DFT results

a-SiO2 with a surface OH coverage of 4.1 per nm², reaction O-H* + Si3H8 → O-SiH(SiH3)2* + H2, 1.45 nm² surface unit cell, gas-phase pressure of 10 Pa by transition-state theory on HSE06-D3(BJ)//r2SCAN+rVV10 (remark: r2SCAN+rVV10 missed its lab check on sticking probabilities; one patch of a glass that a learned potential made; the slab has a lower form) → log10 of the site-normalized net reaction rate in s⁻¹ at 150 °C, with competing channels neglected -11.0, log10 of the site-normalized net reaction rate in s⁻¹ at 250 °C, with competing channels neglected -9.2, log10 of the site-normalized net reaction rate in s⁻¹ at 350 °C, with competing channels neglected -7.9, log10 of the site-normalized net reaction rate in s⁻¹ at 450 °C, with competing channels neglected -6.9
amorphous HfO2 with 6.7 OH per nm², carrying the product of O-H* + RuO4 → O-RuO3(OH)*, reaction RuO3(OH)* + H2 → (RuO3(OH)·H2)* (with its H-H bond parted), 1.19 nm² surface unit cell, gas-phase pressure of 10 Pa by transition-state theory on rev-vdW-DF2//r2SCAN+rVV10 (remark: not checked against measurements; one patch of a glass that a learned potential made) → log10 of the site-normalized net reaction rate in s⁻¹ at 150 °C, with competing channels neglected 1.6, log10 of the site-normalized net reaction rate in s⁻¹ at 250 °C, with competing channels neglected 1.9, log10 of the site-normalized net reaction rate in s⁻¹ at 350 °C, with competing channels neglected 2.1, log10 of the site-normalized net reaction rate in s⁻¹ at 450 °C, with competing channels neglected 2.2
a-Ta2O5 with a surface OH coverage of 4.7 per nm², reaction O-H* + Hf(NMe2)4 → O-Hf(NMe2)3* + HNMe2 (Hf(NMe2)4 = tetrakis(dimethylamido)hafnium) at a full inhibitor layer of butanethiol (bound by BuSH + OH* → C4H9S* + H2O; 3.1 per nm²), 1.27 nm² surface unit cell, gas-phase pressure of 10 Pa by transition-state theory on optB88-vdW//r2SCAN+rVV10 (remark: not checked against measurements; from a constrained structure, not a true saddle; one patch of a glass that a learned potential made; the slab has a lower form; with estimated vibrations) → log10 of the site-normalized net reaction rate in s⁻¹ at 150 °C, with competing channels neglected 0.6, log10 of the site-normalized net reaction rate in s⁻¹ at 250 °C, with competing channels neglected -0.8, log10 of the site-normalized net reaction rate in s⁻¹ at 350 °C, with competing channels neglected -1.8
bare TiN(100), reaction MoF6 → MoF6* (between the inhibitors) at a full inhibitor layer of butylphosphonic acid (bound by BuPO3H2 → PC4H10O3* + ½ H2; 5.6 per nm²), less one molecule per cell,, 1.78 nm² cell, gas at 10 Pa by transition-state theory on rev-vdW-DF2//r2SCAN+rVV10 (remark: not checked against measurements; from a constrained structure, not a true saddle; the adsorbed precursor is ionized, so this holds only at about one per cell; the top may be a constrained point on the way into the layer; with estimated vibrations) → log10 of the site-normalized net reaction rate in s⁻¹ at 250 °C, with competing channels neglected 4.2, log10 of the site-normalized net reaction rate in s⁻¹ at 400 °C, with competing channels neglected 2.7, log10 of the site-normalized net reaction rate in s⁻¹ at 550 °C, with competing channels neglected -0.3
β-Si3N4(0001) surface terminated with 6.0 OH nm⁻² and 6.0 NH nm⁻², reaction O-H* + Ru(tmm)(CO)3 → O-Ru(CO)3(tmm·H)* (Ru(tmm)(CO)3 = tricarbonyl(trimethylenemethane)ruthenium) at a full inhibitor layer of bis(dimethylamino)dimethylsilane (bound by SiMe2(NMe2)2 + H* → SiC4H12N* + C2H7N; 2.0 per nm²), 1.50 nm² surface unit cell, gas-phase pressure of 10 Pa by transition-state theory on HSE06-D3(BJ)//r2SCAN+rVV10 (remark: not checked against measurements; a structure isn't fully relaxed; from a constrained structure, not a true saddle; the final products' energy is unknown; the slab has a lower form; with estimated vibrations) → log10 of the site-normalized net reaction rate in s⁻¹ at 150 °C, with competing channels neglected -45.9, log10 of the site-normalized net reaction rate in s⁻¹ at 250 °C, with competing channels neglected -37.3, log10 of the site-normalized net reaction rate in s⁻¹ at 350 °C, with competing channels neglected -31.4
bare tungsten(110), reaction Ta(NtBu)(NMe2)3 → C10H26N4Ta* + H* (by C-H scission; Ta(NtBu)(NMe2)3 = (tert-butylimido)tris(dimethylamido)tantalum) at a full inhibitor layer of aniline (bound by aniline → C6H6N* + ½ H2; 2.0 per nm²), 1.48 nm² surface unit cell, gas-phase pressure of 10 Pa by transition-state theory on rev-vdW-DF2//r2SCAN+rVV10 (remark: not checked against measurements; assumes that the H is carried off; with estimated vibrations) → log10 of the site-normalized net reaction rate in s⁻¹ at 150 °C, with competing channels neglected -0.4, log10 of the site-normalized net reaction rate in s⁻¹ at 250 °C, with competing channels neglected -1.6, log10 of the site-normalized net reaction rate in s⁻¹ at 350 °C, with competing channels neglected -2.4
bare ruthenium(0001), reaction MoO2Cl2 → MoOCl2* + O* at a full inhibitor layer of acetic acid (bound by AcOH → C2H3O2* + ½ H2; 7.6 per nm²), less one molecule per cell,, 1.57 nm² surface unit cell, gas-phase pressure of 10 Pa by transition-state theory on optB88-vdW//r2SCAN+rVV10 (remark: not checked against measurements; an unconfirmed saddle; the adsorbed precursor is ionized, so this holds only at about one per cell; the product can fall back, so it assumes a further step that takes 1 s; with estimated vibrations) → log10 of the site-normalized net reaction rate in s⁻¹ at 250 °C, with competing channels neglected -11.8, log10 of the site-normalized net reaction rate in s⁻¹ at 400 °C, with competing channels neglected -12.2, log10 of the site-normalized net reaction rate in s⁻¹ at 550 °C, with competing channels neglected -12.4
bare molybdenum(110), reaction [C4H7O]* + Ru(tmm)(CO)3 → [C4H7O]Ru(tmm)(CO)2* + CO (Ru(tmm)(CO)3 = tricarbonyl(trimethylenemethane)ruthenium) at a full inhibitor layer of butanal (bound by butanal → C4H7O* + ½ H2; 5.9 per nm²), 1.54 nm² surface unit cell, gas-phase pressure of 10 Pa by transition-state theory on r2SCAN+rVV10 (remark: not checked against measurements; a structure isn't fully relaxed; from a constrained structure, not a true saddle; the final products' energy is unknown; with estimated vibrations) → log10 of the site-normalized net reaction rate in s⁻¹ at 150 °C, with competing channels neglected -55.9, log10 of the site-normalized net reaction rate in s⁻¹ at 250 °C, with competing channels neglected -45.8, log10 of the site-normalized net reaction rate in s⁻¹ at 350 °C, with competing channels neglected -38.9
a-Al2O3 with a surface OH coverage of 7.2 per nm², reaction C4H12NOSi* + H2 → C4H13NOSi + H* at a full inhibitor layer of bis(dimethylamino)dimethylsilane (bound by SiMe2(NMe2)2 + H* → SiC4H12N* + C2H7N; 1.8 per nm²), 1.11 nm² surface unit cell, gas-phase pressure of 10 Pa by transition-state theory on r2SCAN+rVV10 (remark: this method missed its lab check on layers' densities and losses; an unconfirmed saddle; one patch of a glass that a learned potential made; the slab has a lower form; with estimated vibrations) → log10 of the site-normalized net reaction rate in s⁻¹ at 150 °C, with competing channels neglected -20.2, log10 of the site-normalized net reaction rate in s⁻¹ at 250 °C, with competing channels neglected -15.5, log10 of the site-normalized net reaction rate in s⁻¹ at 350 °C, with competing channels neglected -12.4, log10 of the site-normalized net reaction rate in s⁻¹ at 450 °C, with competing channels neglected -10.3
bare copper(111), reaction PhSH → SH* + C6H5* (PhSH = benzenethiol), 0.88 nm² surface unit cell, gas-phase pressure of 10 Pa by transition-state theory on optB88-vdW//r2SCAN+rVV10 (remark: r2SCAN+rVV10 missed its lab check on sticking probabilities; the product can fall back, so it assumes a further step that takes 1 s; with estimated vibrations) → log10 of the site-normalized net reaction rate in s⁻¹ at 150 °C, with competing channels neglected -4.1, log10 of the site-normalized net reaction rate in s⁻¹ at 250 °C, with competing channels neglected -5.9, log10 of the site-normalized net reaction rate in s⁻¹ at 350 °C, with competing channels neglected -7.2, log10 of the site-normalized net reaction rate in s⁻¹ at 450 °C, with competing channels neglected -8.1